{"formula": "amorphous In-Ga-Zn-O (In:Ga:Zn = 1:3:2)", "case": "O atom (bonded to 1 Ga and 2 Zn; 1.62 Å from the defect) at interstitial H (charge +1; as a hydroxyl; nearest metals Ga at 2.5 Å, Zn at 2.6 Å, Zn at 2.6 Å, Zn at 2.7 Å and Zn at 2.7 Å)", "xc": "r²SCAN", "remark": "not checked against measurements; a learned potential made the glass; without the cell's charged background, about 0.2 eV higher per unit of positive charge; with the core hole its sign may differ", "initial-state O 1s binding-energy shift (relative to its element's mean in the defect-free film) [eV]": 0.03, "initial-state O 1s binding-energy shift (relative to the same atom without the defect) [eV]": 0.40}
{"formula": "gas-phase reaction RhCl(CO)2 → RhCl(CO) + CO", "xc": "a collision-limit estimate on ωB97M(2)//PBE0-D3(BJ) with Lindemann falloff", "remark": "not checked against measurements; spin-orbit coupling is treated only roughly; the products need a change of spin", "log10 of an upper bound on the rate constant in s⁻¹ (300 °C, in 100 Pa of N2)": -3.5}
{"formula": "Si3Ge (P-4m2) with Al on 2.08% of the Si sites (7.5×10²⁰ cm⁻³)", "case": "ordered alloy, periodic array of neutral dopants, site beside 2 Si and 2 Ge, at the undoped r2SCAN lattice, site symmetry mm2, no spin-orbit coupling", "xc": "LAK on r2SCAN geometries", "remark": "not checked against measurements; another form is close in energy, and other methods may prefer it", "Fermi level below the valence band edge (undoped host with as many holes in jellium) [eV]": 0.278}
{"formula": "Al atom inserted into amorphous Ta₃₉Al₁₄N₄₇", "case": "largest-void insertion with ionic relaxation, mean of the per-site values", "xc": "RPBE on r2SCAN geometries", "remark": "the same calculation in r2SCAN missed its lab check; a learned potential made the glass; single hops understate the barrier to diffusion", "barrier of the easiest single hop [eV]": 1.17, "solution energy at the easiest hop's saddle (against bulk Al) [eV]": 2.09}
{"formula": "porous organosilicate glass (SiCOH) with two methyl groups to three Si (modelled as Si27C18O45H54)", "case": "one NH3 molecule, at one cell's lowest site, centred 2.71 Å from the nearest atom of the undisturbed glass, closest contact H to H 2.30 Å", "xc": "rev-vdW-DF2 on r2SCAN+rVV10 geometries", "remark": "not checked against measurements; the glass is a bond-switching model", "solution energy (from the free gas, negative if bound) [eV]": -0.38}
{"formula": "reaction AlH(EtCp)* → AlH* + (EtCp)* on Al/Ni-terminated NiAl(110)", "xc": "harmonic transition-state theory on RPBE//rev-vdW-DF2", "log10 of the forward rate constant in s⁻¹ (200 °C)": -1.9, "log10 of the forward rate constant in s⁻¹ (300 °C)": 0.7, "log10 of the forward rate constant in s⁻¹ (400 °C)": 2.6, "log10 of the backward rate constant in s⁻¹ (300 °C, per site at unit coverages)": 8.2}
{"formula": "hafnon (hafnium orthosilicate)", "case": "W in an interstitial position (Wᵢ)", "xc": "r²SCAN", "Bader charge of the W atom (defect charge +6) [e]": 3.09, "Bader charge of the W atom (defect charge +5) [e]": 2.71, "Bader charge of the W atom (defect charge +3) [e]": 1.93, "Bader charge of the W atom (defect charge +2) [e]": 1.55, "Bader charge of the W atom (defect charge +1) [e]": 1.14, "Bader charge of the W atom (defect charge 0) [e]": 0.59}
{"formula": "non-crystalline InGaZnO₄", "case": "O atom (bonded to 2 Ga and 1 Zn; 3.70 Å from the defect) at an O vacancy holding one H (charge +1; as H on metal; the missing O was bonded to 2 Ga and 2 Zn; nearest metals Zn at 1.7 Å, Ga at 1.7 Å, Ga at 2.3 Å, Zn at 2.6 Å and Zn at 3.6 Å)", "xc": "r²SCAN", "remark": "not checked against measurements; a learned potential made the glass; without the cell's charged background, about 0.2 eV higher per unit of positive charge; with the core hole its sign may differ", "initial-state O 1s binding-energy shift (relative to its element's mean in the defect-free film) [eV]": 0.42, "initial-state O 1s binding-energy shift (relative to the same atom without the defect) [eV]": 0.06}